First-principles data

At the vdW-DF-C09 level, Al4Te2SeS in P3m1 shows a ΔH_f of -0.56 eV atom⁻¹.

At the r2SCAN level, InAlO3 in P63/mmc shows a ΔH_f of -2.56 eV atom⁻¹.

According to LDA, tetragonal CdZn₄Se₅ in I4̄m2 has a ΔH_f of -0.63 eV atom⁻¹.

At the LDA level, monoclinic MgCd₄S₃Se₂ in Cm (remark: doubtful: it includes the strain energy of another functional's geometry) shows a ΔH_f of -0.68 eV atom⁻¹.